Simulation summary

O2/Zr(0001) (clean surface) was studied in PET-MAD (a learned potential), where its O2 dissociation energy barrier ΔE‡ equals 0.00 eV and its O2 dissociative chemisorption energy equals -14.1 eV.
O2 interacting with the Ta(110) slab carrying 1/4 ML of chemisorbed oxygen was studied in BEEF-vdW (VASP), where its O2 dissociation energy barrier ΔE‡ equals 0.00 eV, its O2 dissociative chemisorption energy equals -8.96 eV and its work function before O2 adsorption equals 4.74 eV.
Within r²SCAN (VASP), O2/Pt(111) (clean surface) is found to have an O2 dissociation energy barrier ΔE‡ of 0.00 eV, an O2 dissociative chemisorption energy of -2.33 eV and a work function before O2 adsorption of 5.79 eV.
O2 interacting with the Ir(111) slab carrying 1/2 ML of chemisorbed oxygen was studied in HSE06 (VASP), where its O2 dissociation energy barrier ΔE‡ equals 0.45 eV and its O2 dissociative chemisorption energy equals -1.20 eV.
Within HSE06 (our DFT code), O2 interacting with the Ru(0001) slab carrying 1/2 ML of chemisorbed oxygen is found to have an O2 dissociation energy barrier ΔE‡ of 0.86 eV, an O2 dissociative chemisorption energy of -3.42 eV and a work function before O2 adsorption of 6.05 eV.